compound, functional, remark, result
BeIr on amorphous SiO2, DFT-r2SCAN, a learned potential made the glass, effective work function 4.31 eV; work function of the parted electrode 4.42 eV; unrelaxed work of separation 1.72 J/m²
VFeSb(110) on top of BeTe(110), r2SCAN+rVV10 with HSE06 band edges, -, valence offset (film less substrate) 0.767 eV; conduction offset (film less substrate) -0.172 eV
Au(111) covered by TiSi₂(010) [Cmcm], r2SCAN+rVV10, -, work of separation 2.72 J/m²; shortest distance across 2.69 Å; contact potential -1.21 eV
amorphous Ta₂O₅/GaN heterojunction, DFT-r2SCAN, a learned potential made the glass, insulator density 6.86 g/cm³; insulator's optical permittivity 3.91